Task: estimate the DFT-LDA result for TaW6Mo (P4/mmm).
Answer: electronic density of states near the Fermi level (within about 0.4 eV) 0.433 states/eV per atom

Q: What does rVV10 give for Pt3GaO8 (R-3m)?
A: The electronic density of states near the Fermi level (within about 0.4 eV) is 0.635 states/eV per atom.